DFT results

Within rev-vdW-DF2, the reaction RuOF4* → RuF4* + O* on Ru(0001) precovered with 23.6 B per nm² (1.02 nm² cell) (remark: the layer has a lower arrangement that the search missed; the surface itself rearranges; the layer rearranges into a higher form than its reference, and a lower one may exist; the search may have missed a lower arrangement of the layer; further bonds break past the saddle) is found to have a Ru-O distance in the transition state (breaking bond) of 3.25 Å, a magnitude of the transition state's imaginary frequency (rigid slab) of 28 cm-1, a net Bader charge on the adsorbate in the transition state of -2.73 e and a zero-point correction to the forward barrier of -0.01 eV.